formula; space group; case; method; frequency below which phonons contribute 50% of κ_L [1/cm]; frequency below which phonons contribute 90% of κ_L [1/cm]
Bi2 Eu1 I1 O4; P4/mmm; temperature: 300 K; DFT-r2SCAN; 65; 280
manganese monogermanide; P2_13; temperature: 600 K; DFT-r2SCAN; 55; 133
dysprosium orthoniobate; C2/c; temperature: 300 K; DFT-r2SCAN; 68; 290
MgMn(CO3)2; R-3; at 300 K; r2SCAN+U; 106; 244
iridium(IV) fluoride; Fdd2; temperature: 300 K; DFT-r2SCAN; 39; 90
PbZr3O4F6; Fm-3m; at 300 K; DFT-r2SCAN; 97; 272
lithium selenoindate; Pna2_1; temperature: 300 K; r2SCAN+rVV10; 29; 69
CrSb2S6; C2/m; at 600 K; r2SCAN+rVV10; 46; 119
clathrate-I elemental silicon; -; temperature: 600 K; DFT-r2SCAN; 69; 127
In1 Mg1 S4 Y1; Imma; temperature: 600 K; DFT-r2SCAN; 40; 109
Ac4 F2 O2 S3; P-3m1; temperature: 300 K; DFT-r2SCAN; 53; 111
B2 Ca1 O6 Pd1; R-3; temperature: 600 K; DFT-r2SCAN; 94; 209
As1 Cr1 O6 V1; P4_2nm; temperature: 300 K; r2SCAN+U; 102; 268
Cr1 S14 Si2 Y6; P1; temperature: 300 K; DFT-r2SCAN; 44; 95
Co1 O8 Se2 Sr1; R-3; temperature: 300 K; r2SCAN+U; 54; 221
Cu2 S2 Si1 Te2 Zn1; C2; temperature: 600 K; DFT-r2SCAN; 35; 56
Cu1 S2 Sc1; P3m1; temperature: 600 K; DFT-r2SCAN; 43; 146
Lu1 O1 P1 Zn1; R-3m; temperature: 600 K; DFT-r2SCAN; 51; 123
Cr1 O2 Sn1; P6_3/mmc; temperature: 300 K; r2SCAN+U; 117; 289
Cu1 O8 W2 Y1; P2/c; temperature: 300 K; DFT-r2SCAN; 51; 338
Ba1 O5 Pd1 Y2; P4/mbm; temperature: 600 K; DFT-r2SCAN; 74; 404
Bi4Ti3O12; Cc; at 300 K; DFT-r2SCAN; 103; 461
KZnAs; P63/mmc; at 600 K; r2SCAN+rVV10; 64; 146
K2MnNb6Cl18; R-3; at 300 K; r2SCAN+U; 29; 130
Sr2GeO4; I4/mmm; at 300 K; DFT-r2SCAN; 77; 280
Ca2 Cu2 Hf1 S5; C2/m; temperature: 300 K; DFT-r2SCAN; 44; 126
MgNiSiO4; Pnma; at 600 K; r2SCAN+U; 97; 257
Ag1 Ca1 F4; I4/mcm; temperature: 300 K; DFT-r2SCAN; 52; 222
Cu3 Er3 Sb4; I-43d; temperature: 300 K; DFT-r2SCAN; 33; 108
Cs2 I6 O18 Ti1; R-3; temperature: 300 K; DFT-r2SCAN; 30; 176
nickel metasilicate; C2/c; temperature: 300 K; r2SCAN+U; 83; 284
C1 Er2 N2 O2; P-3m1; temperature: 600 K; DFT-r2SCAN; 78; 176